a-InGaZnO<sub>4</sub> at a low density of 5.24 g/cm³, O atom (of those within 4 Å) whose 1s level changes most at an O vacancy (charge +2)
functional: r²SCAN with a full core hole
remark: such values missed their lab check; a learned potential made the glass; some sites aren't minima in HSE06; most sites include a lasting rearrangement of the glass
O K-edge onset shift relative to the same atom without the defect, averaged over the 3 sites bonded to 1 Ga and 2 Zn: -0.65 eV
O K-edge onset shift relative to the same atom without the defect, averaged over the 3 sites bonded to 2 In and 1 Ga: -0.15 eV
site-matched ΔE<sub>0</sub> of the O K edge onset relative to the pristine host, averaged over 3 sites bonded to 2 In, 1 Ga and 1 Zn: -0.16 eV
O K-edge onset shift relative to the same atom without the defect, averaged over the 4 sites bonded to 2 In and 1 Zn: -0.28 eV
O K-edge onset shift relative to the same atom without the defect, averaged over the 3 sites bonded to 2 In and 2 Zn: 0.29 eV
site-matched ΔE<sub>0</sub> of the O K edge onset relative to the pristine host, averaged over 5 sites bonded to 1 In, 1 Ga and 1 Zn: 0.08 eV